Calculated properties

Task: estimate the DFT (LDA) result for a bilayer of α-In2Se3-type In2S3 (fourfold side up) on α-In2Se3-type In2S3 (fourfold side down) midway between AbBcA BaCcB and AbBcA CbAaC stacking (biaxially strained by -4%, stacking written from the bottom layer up, anion sites capitalized) (remark: not checked against measurements; a layer's own planes slip at some shifts, so it may keep its form only by symmetry).
Answer: energy relative to AbBcA BaCcB stacking 16.46 meV per unit cell and interlayer spacing between the facing atomic planes 2.977 Å